Within MS1, a neutral Sn-site vacancy (site 2 of 3) in monoclinic Mg₄Pd₂Sn₅ (space group P2/m) (33-atom simulation cell) is found to have a DOS within ~0.4 eV of EF of 0.357 states/eV per atom.